{"formula": "H/Si(001)-(2×1) (fully covered apart from the reacting sites)", "case": "band of the Ge-H stretch of GeH bonded to Ge and two Si (one mode per cell) at the reacting site after the step GeH4(g) → GeH3* + H* (at the two atoms of one dimer (bare Ge and bare Ge)), 2.4 nm² surface cell", "xc": "r2SCAN+rVV10", "remark": "not checked against measurements; this method's intensities are noisy on Si and Ge, and weak ones by twofold or more; the product may have lower forms", "IR band intensity per simulation cell (electric field along the surface normal) [km/mol]": 21}
{"formula": "α-cristobalite SiO2(101) with 4.9 single silanols per nm²", "case": "band of the rock of CH3 bonded to N (mixed with the bend of OH bonded to Si; umbrella of CH3 bonded to Si; the highest in wavenumber of 4 such; one mode per cell) at the reacting site after the step O-H* + SiMe2(NMe2)2 → O-SiMe2(NMe2)* + HNMe2, 1.6 nm² cell", "xc": "r2SCAN+rVV10", "remark": "not checked against measurements; the product may have lower forms", "IR band intensity per simulation cell (electric field along the surface normal) [km/mol]": 9.0}